Computed values

ZnCrO3 (C2/c) by r²SCAN+U → zinc 3d occupation number per atom 9.9, centroid of the occupied Zn 3d PDOS (E_VBM = 0) -5.41 eV, chromium 3d occupation number per atom 3.9, centroid of the occupied Cr 3d PDOS (E_VBM = 0) -3.52 eV, oxygen 2p occupation number per atom 5.0, centroid of the occupied O 2p PDOS (E_VBM = 0) -3.84 eV
LaPt3P (P4mm) by r²SCAN → phosphorus 3p occupation number per atom 3.5, occupied P 3p band center relative to the Fermi level -5.59 eV
Ca2BiIrO8 (Cmmm) by r²SCAN → bismuth 6s occupation number per atom 1.2, centroid of the occupied Bi 6s PDOS (E_VBM = 0) -8.73 eV, bismuth 6p occupation number per atom 1.1, centroid of the occupied Bi 6p PDOS (E_VBM = 0) -3.65 eV, iridium 5d occupation number per atom 5.8, centroid of the occupied Ir 5d PDOS (E_VBM = 0) -5.57 eV
C17H14N2O (P-1) by r²SCAN+rVV10 → carbon 2p occupation number per atom 2.8, centroid of the occupied C 2p PDOS (E_VBM = 0) -5.10 eV, hydrogen 1s occupation number per atom 0.7, centroid of the occupied H 1s PDOS (E_VBM = 0) -5.76 eV, oxygen 2p occupation number per atom 4.2, centroid of the occupied O 2p PDOS (E_VBM = 0) -4.70 eV
Zr2IrGe2 (P4/mbm) by r²SCAN → germanium 4p occupation number per atom 2.9, occupied Ge 4p band center relative to the Fermi level -4.21 eV
VRhAs (P-62m) by r²SCAN → arsenic 4p occupation number per atom 3.7, occupied As 4p band center relative to the Fermi level -4.96 eV
LaMgFe2Al7 (Pbam) by r²SCAN → lanthanum 5d occupation number per atom 2.5, occupied La 5d band center relative to the Fermi level -2.53 eV, lanthanum 4f occupation number per atom 0.2, occupied La 4f band center relative to the Fermi level -1.12 eV, iron 3d occupation number per atom 7.1, occupied Fe 3d band center relative to the Fermi level -1.94 eV
SnGe2Se3 (P3m1) by r²SCAN+rVV10 → tin 5s occupation number per atom 1.8, centroid of the occupied Sn 5s PDOS (E_VBM = 0) -6.16 eV, tin 5p occupation number per atom 1.8, germanium 4s occupation number per atom 1.9, centroid of the occupied Ge 4s PDOS (E_VBM = 0) -7.33 eV, germanium 4p occupation number per atom 2.0
Mo4Al17 (C2/c) by r²SCAN → molybdenum 4d occupation number per atom 5.8, occupied Mo 4d band center relative to the Fermi level -2.04 eV, aluminum 3p occupation number per atom 2.1, occupied Al 3p band center relative to the Fermi level -4.11 eV
BaCu2In (P63/mmc) by r²SCAN → indium 5p occupation number per atom 3.2, occupied In 5p band center relative to the Fermi level -2.19 eV
Sr4Ca3Rh2 (C2/m) by r²SCAN → rhodium 4d occupation number per atom 9.1, occupied Rh 4d band center relative to the Fermi level -1.59 eV
Zr4CBi2N (P-3m1) by r²SCAN → zirconium 4d occupation number per atom 2.9, occupied Zr 4d band center relative to the Fermi level -2.77 eV, carbon 2p occupation number per atom 3.3, occupied C 2p band center relative to the Fermi level -3.43 eV, bismuth 6s occupation number per atom 1.7, occupied Bi 6s band center relative to the Fermi level -11.53 eV